Simulation summary

Task: estimate the r2SCAN result for W2Ta (space group Fd-3m, No. 227).
Answer: bulk elastic modulus 272 GPa